Simulation summary

Within GGA-PBEsol, a neutral vacancy on the Ge sublattice (site 3 of 3) in BaSi2-type strontium digermanide (24 atoms per supercell) is found to have a mean outward shift of the defect site's first shell of neighbours of -0.231 Å and a largest shift of a host atom of 0.735 Å. A neutral vacancy on the Co sublattice (next to 4 Co and 8 Ni) in Co₂Ni₃Cu₂ [I4mm] (35 atoms per supercell) was studied in r²SCAN+rVV10, where its density of states within about 0.4 eV of the Fermi level equals 0.813 states/eV per atom, its spin polarisation near the Fermi level equals -63.79 %, its net spin moment of the cell equals 26.82 μB and its largest spin moment on one atom equals 2.050 μB. Ta incorporated on the Hf sublattice in BaHfN₂ [P4/nmm] (1 out of 8) was studied in r²SCAN (remark: doubtful), where its substitution energy equals 1.51 eV. orthorhombic lanthanum cuprate was studied in HSE12, where its density of states within about 0.4 eV of the Fermi level equals 0.098 states/eV per atom. Y incorporated on the Gd sublattice in GdCoC [P4₂/mmc] (x_Y = 25%) was studied in GGA-PBEsol, where its lattice constant a equals 3.583 Å, its lattice constant c equals 6.944 Å, its mean distance from the doped site to its 4 nearest neighbours equals 2.483 Å and its change in volume per atom equals -0.478 %. Within r²SCAN, FePd₂Au [P4/mmm] (remark: doubtful: it relaxed to a cell whose proportions differ from the given one's by over 8%) is found to have a longitudinal speed of sound in a polycrystal of 4.236 km/s, a transverse speed of sound in a polycrystal of 1.893 km/s and an elastic Debye temperature of 257.2 K. La2Cu2GeSn [P-6m2] was studied in PET-MAD-S 1.6 (machine-learned potential), where its shear modulus (Hill average) equals 35.86 GPa, its Young's modulus (Hill average) equals 91.34 GPa, its elastic constant C11 equals 127.2 GPa, its elastic constant C12 equals 50.76 GPa, its elastic constant C13 equals 43.99 GPa and its elastic constant C33 equals 86.33 GPa. A (001) film of Pb3S2Br2 (about 8 Å thick (on the ordered crystal's own axes), with Cl for the outermost Br) was studied in GGA-PBEsol, where its mean distance to the nearest neighbour equals 2.758 Å, its height between the outermost atoms equals 5.090 Å and its distance from a replaced site to the nearest atom of the rest of the film equals 2.860 Å. Mg₂ZnO₃ [Cmmm] was studied in GGA-PBEsol, where its energy of formation equals -2.31 eV per atom. Within SevenNet-0 (machine-learned potential), Ca2MgRh2 [P4/mbm] is found to have an energy of formation of -0.33 eV per atom. Within mBEEF, CdAl₄Sb₄S(112̄0) surface [R3m] (thickness t = 8.7 Å) is found to have an electron affinity of 4.06 eV. Within GGA-PBEsol, YPd₂Sn [P6₃/mmc] is found to have a density of states within about 0.4 eV of the Fermi level of 0.496 states/eV per atom.